When FeSb3Se4Y8 (R-3m) is calculated with SevenNet-l3i5 (machine-learned potential), the atomic volume is 27 Å³ per atom.

When a (110)-oriented surface of Sn4Sr (Cmcm) (film thickness 13.7 Å) is calculated with r²SCAN+SOC (remark: doubtful: it includes the strain energy of another functional's geometry), the specific surface energy is 0.5 J/m².

When CoGa4Rh3 (P4/mmm) is calculated with PBEsol, the heat of formation is -0.6 eV atom⁻¹.

When a (110)-oriented surface of Cu2GeHgS2Se2 (Fmm2) (film thickness 14.0 Å) is calculated with HSE06, the computed band-gap energy is 0.4 eV.

When the (110) surface of CaMgYZn (F-43m) (5.2 Å film) is calculated with PBEsol, the mean density of states in a window of roughly ±0.2 eV centred on EF is 0.666 states/eV per atom.

We ran PBEsol on the (001) surface of Sr4Au2N (I4/mmm) (15.7 Å film) and found that its specific surface energy is 0.4 J/m².

When a neutral missing cobalt atom (VCo) (next to 8 Co and 4 Pd) in Co5Pd3 (I4/mmm) (Pd-rich environment, 32 atoms per supercell) is calculated with PBEsol, the defect formation energy is 1.8 eV.

We ran LDA on a (100)-oriented slab of GeNi3 (thickness ≈ 9 Å, Pd substituted for the outermost Ni) and found that its work function φ is 5.1 eV.